{"formula": "In4AsP3", "sg": "P-43m", "case": "O on P's site, an ordered alloy, in the growth that favours it most, with chemical potentials relative to the elements of -3.3 eV for O and -0.7 eV for P", "xc": "r²SCAN+rVV10 with HSE06 band edges", "remark": "not checked against measurements", "formation energy at the VBM for charge state +1 [eV]": 1.01, "formation energy at the VBM for charge state 0 [eV]": 1.95, "formation energy at the VBM for charge state -1 [eV]": 3.02, "E_form (EF at midgap) [eV]": 1.59}
{"formula": "a-Si3N4 with 4.3 NH2/nm² and 4.3 NH/nm²", "case": "etch step (*N)3Si(NH2) + HF(g) + NH3(g) → (*N)2SiF(NH2) + *NH + NH3(g) (HF breaking the Si-N back bond, with NH3 as the proton's relay), at the Si that starts bonded to N at 1.73, N at 1.73, N at 1.79 and N at 1.79 Å, whose 1.79 Å bond breaks, 1.16 nm² cell", "xc": "r²SCAN+rVV10", "remark": "one patch of a glass that a learned potential made; one site of one small amorphous model; the surface is metastable, as it has a lower form", "computed energy gap Eg of the thin slab with its surface states prior to the reaction [eV]": 3.74}
{"formula": "hydrated C2HO4⁻ ion in solution", "case": "singlet, protonated at carboxyl O; ligand, in any protonation state: oxalate", "xc": "ωB97M-V/SMD//B3LYP-D4 with no outer waters", "ε_HOMO [eV]": -9.854, "E_LUMO (possibly a diffuse state) [eV]": 1.030, "solvation free energy (continuum model) [kJ/mol]": -257.5, "dipole moment μ about the centre of mass [D]": 4.90}
{"formula": "substitutional I at the Si site 4.2 Å below the Si-terminated (011) surface of MnP-type RhSi", "case": "axes b < a < c", "xc": "BEEF-vdW on rescaled rev-vdW-DF2 geometries", "remark": "the same calculation in rev-vdW-DF2 missed its lab check on pure metals; a whole plane shifted sideways, so it may depend on the slab's size", "substitution energy of I for Si (I referenced to gas-phase HI minus ½ H2, Si to solid Si) [eV]": 3.13}
{"formula": "I⁺ fragment ion production via e⁻ + ReI5 → ReI4 + I⁺ + 2e⁻ in the gas phase", "xc": "B2GP-PLYP-D3(BJ)//ωB97X-D3(BJ)", "remark": "not checked against measurements; includes a large, rough spin-orbit shift", "thermochemical onset at 0 K [eV]": 12.13}
{"formula": "CsCl-type LaIn", "sg": "Pm-3m", "case": "r2SCAN structure", "xc": "PBEsol + Boltzmann transport with a constant relaxation time", "remark": "the same calculation in r2SCAN missed its lab check on Hall coefficients for a constant mean free path; the lattice has imaginary phonons at 295 K in one or more functionals; the mean Hall coefficient's sign depends on the scattering that is assumed", "ordinary Hall effect (OHE) coefficient at 295 K (weak field, negative for electrons) [×10⁻¹⁰ m³/C]": -12.9}
{"formula": "Cl2 adsorbed on bare Si(100), with buckled dimers (p(2×2))", "case": "coverage 0.85 per nm², reacted: split into 2 × Cl (on Si), 1 Cl-Cl bond opened", "xc": "HSE06-D3//r²SCAN+rVV10", "remark": "the same calculation in r2SCAN+rVV10 missed its lab check", "reactive adsorption energy E_ads vs. gas-phase adsorbate (more negative = stronger binding) [eV]": -5.59}
{"formula": "HfO2 (T phase, P42/nmc symmetry)", "case": "clamped to the polar phase's (001) plane at +1% biaxial strain, in its own lowest orientation", "xc": "r²SCAN+rVV10", "Z*(Hf), mean [e]": 5.24, "Z*(O), mean [e]": -2.62}
{"formula": "bare (110) face of tungsten", "case": "pinacolborane adsorbed, 1.13 nm² cell", "xc": "transition-state theory on rev-vdW-DF2//r²SCAN+rVV10", "remark": "this method missed its lab check on desorption", "Arrhenius activation energy of molecular desorption at 250 °C [eV]": 1.84, "decadic logarithm of the molecular desorption rate constant in s⁻¹ at 150 °C": -4.3, "decadic logarithm of the molecular desorption rate constant in s⁻¹ at 250 °C": 0.0, "decadic logarithm of the molecular desorption rate constant in s⁻¹ at 350 °C": 2.8, "decadic logarithm of the molecular desorption rate constant in s⁻¹ at 450 °C": 4.8}
{"formula": "non-crystalline In–Ga–Zn oxide with [In]:[Ga]:[Zn] = 5:1:6", "case": "Zn atom (bonded to 4 O; 3.45 Å from the defect) at an O vacancy holding one H (charge -1; as H on metal; the missing O was bonded to 1 In and 3 Zn; nearest metals Zn at 1.6 Å, Zn at 1.8 Å, In at 2.0 Å, Zn at 2.2 Å and Zn at 3.1 Å)", "xc": "HSE06 on r²SCAN geometries", "remark": "such values missed their lab check; a learned potential made the glass; it may ionize in a larger cell; metals trap two of the electrons, and in HSE06 such forms are almost never as stable as charge +1; the sign means little, as η is near 1", "electric quadrupole interaction constant C_Q(⁶⁷Zn) [MHz]": -12.2}
{"formula": "an SnS-type monolayer of SnSe", "case": "at -2% strain along the armchair axis with the other axis held, relaxed from a polar start", "xc": "GGA-PBEsol", "remark": "not checked against measurements; it has no polar well", "lattice parameter in the armchair direction [Å]": 4.152, "lattice constant along the zigzag (ZZ) axis [Å]": 4.237, "thickness t between the top and bottom planes of atoms [Å]": 2.72, "polar cation displacement along the armchair direction [Å]": -0.001, "armchair-direction 2D stress (positive in tension) [N/m]": -1.12, "2D stress in the zigzag direction (tensile positive) [N/m]": -0.67}
{"formula": "quartz (SiO2)", "sg": "P3_221", "case": "(B_Si–C_Si) defect complex, charge 0, C1 symmetry, local vibrational mode: the highest of 6, mainly a stretch of O-C", "xc": "r²SCAN", "remark": "its lab check passed, but had no case like this", "harm. freq. [cm-1]": 1785, "harmonic wavenumber ν̃ with the defect's carbon-12 atom replaced by carbon-13 [cm-1]": 1740, "¹⁸O-labelled mode wavenumber in the harmonic approximation (label replacing one ¹⁶O at 1.20 Å from the C of the defect) [cm-1]": 1750}
{"formula": "SiOC(CH3)(CHC(CH3)(O)) adsorbed on Co/Si-terminated CoSi(100)", "xc": "rev-vdW-DF2", "remark": "this method missed its lab check; some starts fell apart, so it may be short-lived", "formation energy ΔEf with respect to gaseous CH4, H2O, SiH4 and H2 [eV]": 3.18}
{"formula": "subsurface interstitial N under the Ir(111) surface", "case": "the most weakly bound atom of an adsorbed layer of 5.2 N atoms/nm² (3 per cell), with the others left on the surface, most stable site 2.15 to 4.3 Å deep", "xc": "rev-vdW-DF2", "Δr_max of the host atoms (due to all N in the cell) [Å]": 0.46, "N-induced host strain energy (supercell total for all N atoms) [eV]": 2.15}
{"formula": "H at the Σ7 (321)[-111] symmetric tilt grain boundary in fcc Cu", "case": "interstitial, 1.05 solute atoms per nm²", "xc": "LAK + Landauer transport", "remark": "the same calculation in r2SCAN missed its lab check on pure metals' clean boundaries; may not be converged", "change in specific resistance relative to the clean grain boundary [fΩ m²]": 0.028, "specific resistance [fΩ m²]": 0.190, "mean electron reflection probability [%]": 17.9, "Landauer conductance per unit area [×10¹⁵ S/m²]": 0.9382}
{"formula": "aqueous cleavage of the B-N bond of B(OH)2-NHB(NH2)2 (a cluster model of boron nitride) by water (helped by H3PO4)", "case": "3 further explicit waters, etchant at 1 mol/L, associative path", "xc": "r²SCAN-D4/SMD//B3LYP-D4", "remark": "this method missed its lab check", "Gibbs energy of activation at 25 °C taken as the largest increase from the reactants or any preceding minimum [kJ/mol]": 45.8, "decadic logarithm of the Eyring–Polanyi rate per bond in s⁻¹ at 25 °C with etchant at 1 mol dm⁻³": 4.8}